1. Au$_2$PdInSb (gold palladium indium antimonide) (P3m1): SG4 formation enthalpy -0.09 eV/atom
2. CaSF (C2/m): RPA@r2SCAN formation enthalpy -2.91 eV/atom